formula; system; method; remark; average inclination of the tails to the substrate normal [°]
clean wz-ZnO(10-10) surface; ordered monolayer of the phosphonic acid C11H25O4P (R-PO(OH)2 → RPO3H* + H*, R = 11-hydroxyundecyl, H* on a surface anion), 2-molecule cell, 3.98 molecules/nm²; rev-vdW-DF2; "this kind of calculation missed its lab check; such tilts were far too large; a proton has passed between the heads, so the equation gives their average form"; 43.5